Simulation summary

HfTiIr<sub>4</sub>Zn<sub>2</sub> [P4/mmm], V<sub>Zn</sub><sup>0</sup> defect (site 1 of 2), 32-atom host supercell
functional: r2SCAN meta-GGA
mean outward relaxation of the nearest neighbours around the defect: -0.039 Å
maximum change in position of a host atom: 0.039 Å

InGaZnO4 [R3m], B substituting for Zn, 1 in 4
functional: HSE06 hybrid DFT
remark: doubtful: it includes the strain energy of another functional's geometry
substitution energy E<sub>sub</sub>: 0.37 eV

silicon diphosphate [P2<sub>1</sub>/c]
functional: r2SCAN meta-GGA
lattice parameter along the a axis: 4.307 Å
lattice constant b: 7.156 Å
lattice constant c: 6.295 Å

Si5Ge4Sn [Cm], neutral Ge interstitial, 30-atom cell, from the pure elements
functional: DFT-LDA
remark: doubtful: it includes the strain energy of another functional's geometry
formation energy E<sub>f</sub>: 2.96 eV

(100)-oriented Y<sub>2</sub>ScIn<sub>2</sub> surface [P4/mbm], thickness t = 15.6 Å
functional: BEEF-vdW
remark: doubtful: it includes the strain energy of another functional's geometry
specific surface energy: 1.29 J/m²

BaSn<sub>2</sub>O<sub>3</sub> [Pca2<sub>1</sub>], V<sub>O</sub><sup>0</sup> defect (site 2 of 3), 24-atom host supercell
functional: HSE06 hybrid DFT
computed max. energy gap near E<sub>F</sub>: 0.731 eV
computed E<sub>gap</sub> (HOMO-LUMO): 0.731 eV

Pb3S2Se [P4/mmm], Sb substituting for Pb (next to 5 S and 1 Se), 1 in 12
functional: DFT-LDA
remark: doubtful: it includes the strain energy of another functional's geometry
substitution energy E<sub>sub</sub>: 1.05 eV

CsKS [Pnma]
functional: r2SCAN meta-GGA
remark: doubtful
hole eff. mass (directional harmonic avg.): 1.892 m₀

Mn<sub>2</sub>CuAs<sub>2</sub>O<sub>8</sub> [P-1], V<sub>O</sub><sup>0</sup> defect (site 4 of 4), 26-atom host supercell
functional: r2SCAN meta-GGA
total spin magnetic moment of the cell: 22 μB
maximum local spin moment: 4.351 μB

Ga<sub>2</sub>In<sub>2</sub>B<sub>2</sub>AsSb<sub>5</sub> [Pmm2]
functional: BEEF-vdW
remark: doubtful: it includes the strain energy of another functional's geometry
energy relative to the composition-weighted average of Ga<sub>2</sub>B<sub>4</sub>AsSb<sub>5</sub> and Ga<sub>2</sub>In<sub>4</sub>AsSb<sub>5</sub> in their Pmm2 forms: 51.46 meV atom⁻¹

CdHg<sub>2</sub>ZnS<sub>4</sub> [P3m1]
functional: optB88-vdW
remark: doubtful: the gap is so narrow that the bands may be inverted
hole eff. mass (directional harmonic avg.): 0.121 m₀

WMoS<sub>2</sub>SeTe [P3m1], V<sub>Mo</sub><sup>0</sup> defect (next to 6 Te), 36-atom host supercell
functional: optPBE-vdW
computed E<sub>gap</sub> (HOMO-LUMO): 0.000 eV

Sc<sub>2</sub>Ni<sub>3</sub>Zn [P6<sub>3</sub>/mmc]
functional: r²SCAN+rVV10
D(E) averaged from about 0.4 eV below to about 0.4 eV above E<sub>F</sub>: 0.600 states/eV per atom

Ga3AlTeSe3 [P3m1], Sb substituting for Te (next to 3 Al), 1 in 6
functional: r²SCAN+D3(BJ)-ATM
remark: doubtful
computed max. energy gap near E<sub>F</sub>: 0.416 eV

Au5Ag4 [I4/mmm], (100) surface, 4.3 Å film
functional: r²SCAN+D4
specific surface energy: 1.39 J/m²

Y3CuAl3Ge2 [P-62m], (10-10) surface, 12.0 Å film
functional: r2SCAN meta-GGA
remark: doubtful: it includes the strain energy of another functional's geometry
specific surface energy: 1.16 J/m²